Calculated properties

[transition-state theory on HSE06-D3(BJ)//r²SCAN+rVV10] α-cristobalite SiO2(101) with a single-silanol surface concentration of 4.9 × 10¹⁴ cm⁻², reaction B-O-H* + SiCl4 → B-O-SiCl3* + HCl (next cycle's ligand exchange; following O-H* + BCl3 → O-BCl2* + HCl and then O-BCl2* + H2O → O-BCl(OH)* + HCl and then O-BCl(OH)* + H2O → O-B(OH)2* + HCl; the grafted B is bonded to one O of the surface), slab area 1.63 nm² per cell (remark: r2SCAN+rVV10 missed its lab check on barriers): log10 surface reaction rate constant (s⁻¹, from the adsorbed state, 300 °C) = 1.7, log10 surface reaction rate constant (s⁻¹, from the adsorbed state, 400 °C) = 3.2
[DD-RSH-CAM] HfSiO4 (space group I41/amd), Pt on Si's site: most positive stable charge state = 2 e, lowest stable charge state q = -4 e
[RPBE at r²SCAN's lattice] baddeleyite (zirconium(IV) oxide), pair made of C incorporated on the O sublattice and Al incorporated on the Zr sublattice (C_{O}–Al_{Zr}), charge +2, at a 3-fold site of O, C1 symmetry, local vibrational mode: the 2nd highest of 2, mainly a stretch of O-C (remark: its lab check passed, but had no case like this): harmonic vibrational frequency = 995 cm^-1
[r²SCAN] amorphous In-Ga-Zn-O (In:Ga:Zn = 2:3:1), In atom (bonded to 5 O at 2.09 to 2.29 Å), quenched sample no. 7, free of defects (remark: such values missed their lab check, which had only other elements; a learned potential made the glass): QCC C_Q for In-115 = -130 MHz, EFG asymmetry parameter η = 0.85
[r²SCAN] W (space group Im-3m), Hf migration by the vacancy mechanism, on W's site, paired with a vacancy of W: Bader charge of Hf in the lowest-energy configuration = 1.36 e, m_Hf, lowest-energy state = 0 μ_B, relaxation volume Ω_rel of the lowest-energy state = -1.1 Å³, d_min(Hf-W) in the lowest-energy configuration = 2.76 Å
[r²SCAN with half a core hole] indium gallium oxide (amorphous, 3 In per 1 Ga), random O atom, defectless (remark: such values missed their lab check; a learned potential made the glass): site-averaged O K-edge XANES centroid for O coordinated by 4 In (11 sites, range 528–548 eV, broadening 1 eV, aligned to the experimental ZnO peak) = 538.37 eV, O K-edge XAS centroid (528–548 eV, 1 eV broadening, calibrated to the measured ZnO peak), averaged over the 8 sites bonded to 1 In and 2 Ga = 538.97 eV
[LDA on r²SCAN+rVV10 geometries] shorted metal-ferroelectric-metal structure of Pca2_1 ZrO2(001) with Nb(110) as top and bottom electrodes, 8 cation layers thick, bcc Nb strained to match the film, single domain with abrupt interfaces, polarization relative to cubic fluorite (remark: not checked against measurements): out-of-plane internal field E_int in the film (positive if parallel to the polarization) = -0.9 MV/cm
[r²SCAN] amorphous In-Zn oxide (In:Zn = 1:1), O atom (bonded to 2 In and 2 Zn; 3.95 Å from the defect) at interstitial H (charge +1; as a hydroxyl; nearest metals In at 2.6 Å, In at 2.7 Å, In at 2.8 Å, Zn at 3.0 Å and In at 3.1 Å) (remark: such values missed their lab check; a learned potential made the glass): oxygen-17 quadrupolar coupling C_Q = -2.07 MHz, EFG asymmetry parameter η = 0.49
[LAK on r²SCAN geometries] indium gallium oxide (amorphous, 1 In per 5 Ga), Ga atom (bonded to 4 O; 3.61 Å from the defect) at an O vacancy holding two H (charge 0; as two H on metals; the missing O was bonded to 1 In and 2 Ga; nearest metals Ga at 2.0 Å, In at 2.0 Å, Ga at 2.4 Å, Ga at 3.0 Å and Ga at 3.2 Å) (remark: such values missed their lab check; a learned potential made the glass; the sign means little, as η is near 1): C_Q (e²qQ/h) of ⁷¹Ga = 16.6 MHz
[GGA-PBEsol] antipolar orthorhombic (Pbca) HfO2 with Ca on 3.12% of the cation sites, compensating vacancies on 1.56% of the O sites and uncompensated vacancies on 3.12% of the O sites, stress-free, one quasi-random Hf31CaO61 cell (remark: not checked against measurements): pseudocubic lattice parameter, shortest axis = 4.990 Å, intermediate-length cell edge in the pseudocubic setting = 5.047 Å, length of the longest pseudocubic cell edge = 5.218 Å
[PBEsol on r²SCAN geometries] monoclinic HfO2(010) between TiN(001) electrodes, Al on Hf's site (3.3 Å into the monoclinic HfO2(010) from the electrode's outer plane; nearest its centre are Al at 0.0 Å, O at 1.8 Å and O at 1.8 Å) in a stack (remark: atoms' shifts narrowly missed their lab check; one small model of the interface; the stack has a lower, rebuilt form): defect-induced initial-state Hf 4f binding-energy shift averaged over 2 atoms 3.6 Å from the defect center = 0.04 eV, defect-induced O 1s BE shift in the initial-state approximation (one atom, 3.7 Å from the defect center) = -0.01 eV, defect-induced Ti 2p BE shift in the initial-state approximation (one atom, 3.7 Å from the defect center) = 0.01 eV
[HSE] gallium mononitride (GaN), pair made of a N vacancy and Mg incorporated on the Ga sublattice (V_{N}–Mg_{Ga}), overall spin moment 0 μB when the defect charge is +2, 1 μB when it is +1 (remark: one charge is never the lowest (negative U)): mass-weighted structural difference ΔQ = (Σ mi ΔR_i²)^½ between charge states +2 and +1 = 3.78 amu^½ Å, maximum displacement of any atom between the q = +2 and q = +1 geometries = 0.25 Å
[r²SCAN+rVV10 on rescaled rev-vdW-DF2 geometries] single Ni dopant replacing a host atom 0.3 Å under the Ru(10-11) surface (remark: the same calculation in rev-vdW-DF2 missed its lab check on pure metals): energy change on replacing one Ru with Ni (solid Ru and ferromagnetic solid Ni reservoirs) = -0.11 eV, E_seg (vs. equivalent site 4.4 Å deep, negative when this site is preferred) = -0.55 eV
[r²SCAN on HSE06 geometries] monoclinic hafnium(IV) oxide (space group P21/c), pair made of W incorporated on the Hf sublattice and La incorporated on the Hf sublattice (W_{Hf}–La_{Hf}), charge 0, spin 1/2, about C1 symmetry, nucleus: O with 1 W at 1.93 Å, 1 Hf at 2.09 Å and 1 La at 2.44 Å, 1.93 Å from the atom with the most spin: ¹⁷O nuclear quadrupole coupling e²Qq/h = -3.18 MHz, net spin within the atom's Voronoi cell = 0.058 electrons
[rev-vdW-DF2//r²SCAN+rVV10] cubic (zinc-blende) ZnS(110) with one H2S per top Zn, 1/3 dissociated as SH + H, etch step *Zn + *SH + HCl(g) + H2O(g) → *Zn-Cl + H2O(g) + H2S(g) (HCl turning SH into H2S, with H2O as the proton's relay), 1.22 nm^2 surface supercell (remark: not checked against measurements; the reference surface relaxed to a lower form): activation energy from the adsorbed state = 0.57 eV, transition-state energy relative to the separated reactants = -0.30 eV, ETS − E_intermediate for the reverse step = 0.10 eV
[PBEsol on rescaled r²SCAN geometries] molybdenum (Mo) (space group Im-3m), interstitial O paired with Ag substituting for Mo, pair at 2.11 Å in a cell of 108 lattice sites, no bridging host atoms, 5 Mo in the first shell of O (remark: not checked against measurements; the interaction reaches far, so further shells and periodic images may matter): pair binding energy (positive when binding is favorable) = 0.121 eV
[r²SCAN+rVV10] initially bare GaAs(110), after adsorbing 5.9 F per nm², 1.35 nm² cell (remark: a rebuilt layer, which a real surface needn't reach): back bonds broken per computational cell = 8
[PBEsol on HSE06 geometries] aluminium nitride (AlN), Ti incorporated on the Al sublattice (Ti_{Al}), charge -1, spin 1, about C3v symmetry, nucleus: Al with 4 N at 1.83 to 1.90 Å, 3.15 Å from the atom with the most spin, mean of 6 alike (remark: the isotropic part lacks core polarization): isotropic hyperfine parameter a for ²⁷Al = 8.87 MHz, b(²⁷Al) = (A∥ − A_iso)/2 = 0.57 MHz
[all-electron r²SCAN ΔSCF on r²SCAN+rVV10 geometries] gaseous tricarbonyl(nitrosyl)cobalt (Co(CO)3(NO)), C atom (bonded to O and Co; one of 3 alike), gas phase, single molecule: C 1s CLS relative to C coordinated to 4 H in an isolated CH4 molecule = 3.00 eV
[rev-vdW-DF2] TaBr5* → TaBr4* + Br* on Al3Ta(110), Al-terminated, 3.6 CH3CH(CH2)CH3 nm⁻² precoverage, cell cross-section 1.4 nm^2 (remark: this method missed its lab check on clean surfaces' barriers; the layer rearranges into a higher form than its reference, and a lower one may exist; any barrier to entering the layer is left out): TS energy vs. gas-phase reactant = 0.08 eV
[optB88-vdW on rev-vdW-DF2 geometries] clean TiO2 anatase (101), ordered monolayer of the carboxylic acid C8H8O2 (R-COOH → RCOO* + H*, R = benzyl, H* on a surface anion), 5.17 molecules per square nanometre, with 2 in the computational cell (remark: this kind of calculation missed its lab check; such changes were mostly too negative): vacuum level shift ΔE_vac on coating, excluding band bending = -0.80 eV
[HSE06 on r²SCAN geometries] amorphous Ga2O3, Ga atom (bonded to 5 O at 1.86 to 2.04 Å), defect-free, quenched sample 5 (remark: such values missed their lab check; a learned potential made the glass): C_Q (e²qQ/h) of ⁷¹Ga = -13.4 MHz
[r²SCAN+rVV10 on rev-vdW-DF2 geometries] bare WC(0001), ending in W, ordered monolayer of the thiol C6H6S (R-SH → RS* + ½ H2, R = phenyl), 3.42 molecules per square nanometre, with 1 in the computational cell (remark: this kind of calculation missed its lab check; such changes were mostly too negative; a ring has leant over, and binds through its carbons): work function shift relative to the uncoated surface = -2.20 eV
[r²SCAN-D4/SMD//B3LYP-D4] reaction of HF with Si(OH)3–OSi(OH)3 (model compound for SiO2) that cleaves the Si–O linkage in aqueous solution, 2 extra explicit H2O, [etchant] = 1 M, associative pathway (remark: this method missed its lab check; in ωB97M-V/SMD it lies below a neighboring minimum, so is no barrier from that side): Gibbs energy ΔG of transition state 2 (transfer of hydrogen) relative to the infinitely separated reactants at 25 °C = 27.7 kJ mol⁻¹
[r²SCAN-D4/SMD//B3LYP-D4 with no outer waters] [Zn(NH2OH)2(H2O)4]²⁺(aq) + NH2OH(aq) ⇌ [Zn(NH2OH)3(H2O)3]²⁺(aq) + H2O, ligand, in any protonation state: hydroxylamine (remark: the same calculation in ωB97M-V/SMD missed its lab check; the method's mean absolute error on like measurements is 10.1 log units; a structure keeps a stray imaginary mode): base-10 logarithm of the binding constant K at 25 °C = 1.7
[RPBE on r²SCAN geometries] OsAl (space group Pm-3m), Ga diffusion by exchange with a vacancy, substitutional on the Os site, paired with V_Os (remark: not checked against measurements): binding energy of the solute–vacancy pair (positive values mean binding) = 0.27 eV
[rev-vdW-DF2] Cl-precovered (9.6 nm⁻²), Al-terminated θ-CuAl2(001) with adsorbed AlH(CH3)2, cell cross-section 1.46 nm^2 (remark: this method missed its lab check on clean surfaces; the surface itself rearranges; the layer rearranges into a higher form than its reference, and a lower one may exist; the layer has a lower arrangement that the search missed; may include a further rebuilding of the surface): adsorption energy E_ads (negative = bound) = -1.20 eV
[binary-encounter-Bethe (BEB) theory on G0W0 levels//ωB97X-D3(BJ)] gaseous NI, name: nitrogen monoiodide (remark: this method missed its lab check): peak electron-impact TICS = 6.75 Å²
[rev-vdW-DF2] Ge(111) with every atop Ge site capped by one H atom, ordered monolayer of the alkyne C12H5F17 (Ge-H* + R-C≡CH → Ge-CH=CHR*, R = 1H,1H,2H,2H-perfluorodecyl), 3.61 molecules per square nanometre, with 2 in the computational cell (remark: not checked against measurements): reaction energy per molecule relative to the uncoated surface and gas-phase molecules (negative = favorable) = -2.49 eV, area-normalised energy of reaction between the uncoated substrate and the vapour (negative when exothermic) = -9.0 eV/nm²
[r²SCAN] an extra H atom in amorphous W36Si14N50, in one cell, at the most stable site, with nearby atoms W 1.86, W 1.91, N 2.45 Å away (remark: a learned potential made the glass): ν_min of the three H modes (host fixed) = 797 cm^-1, partial-Hessian vibrational frequency (only the H atom displaced, middle of three modes) = 1201 cm^-1, ν_max of the three H modes (host fixed) = 1426 cm^-1
[binary-encounter-Bethe (BEB) theory on G0W0 levels//ωB97X-D3(BJ)] gaseous InMe(iBu), name: isobutyl(methyl)indium (remark: this method missed its lab check): peak electron-impact TICS = 20.4 Å²
[HSE06 on r²SCAN geometries] amorphous In-Ga oxide (In:Ga = 1:1), In atom (bonded to 5 O and 1 H; to 6 O without the defect; 2.05 Å from the defect) at an O vacancy holding one H (charge +1; as H on metal; the missing O was bonded to 2 In and 2 Ga; nearest metals Ga at 1.6 Å, In at 2.2 Å, In at 2.3 Å, Ga at 2.6 Å and Ga at 3.6 Å) (remark: such values missed their lab check, which had only other elements; a learned potential made the glass): QCC C_Q for In-115 = -259 MHz